r²SCAN+rVV10 predicts that the reaction Cl* + H* → HCl(g) (recombinative desorption) at two neighbouring top atoms (Si-Cl and Si-H) on otherwise H-covered Si(111) (1.15 nm² cell) has a zero-point correction to the reaction energy (to the separated products) of -0.08 eV.